SnPtTe₄ in P2/m, monoclinic by RPA@r2SCAN (remark: doubtful: it includes the strain energy of another functional's geometry) → ΔH_mix relative to PtTe₂ (P3̄m1) and SnTe₂ (P3̄m1) -5.014 meV per atom